First-principles data

According to OFR2, ScInMnMoO6 (R3) (remark: doubtful: it includes the strain energy of another functional's geometry) has an energy of mixing from Sc2MnMoO6 and In2MnMoO6 in the R3 structure of -10.17 meV/atom.